DFT results

Within PBEsol, SrPbFeBiO6 in F-43m (remark: not the ground state) is found to have a formation energy of -1.50 eV/atom.
Within HSE06, HfIn3Mg6Zr2 in C2/m is found to have a formation energy of -0.21 eV/atom.